compound  system  functional  remark  most stable charge state for E$_F$ at the valence band maximum of orthorhombic Hf$_{0.5}$Zr$_{0.5}$O$_2$ [e]  stable charge state with the Fermi level at the CBM of orthorhombic Hf$_{0.5}$Zr$_{0.5}$O$_2$ [e]
interstitial H near the interface of orthorhombic Hf0.5Zr0.5O2(100) on amorphous SiO2  2.8 Å into the amorphous SiO2 from interface 2, bonded to 1 O at charge +1, bonded to 1 Si + 1 Zr at charge -1  HISS  one site in one model; shallow levels aren't counted; its depth differs with its charge  1  -1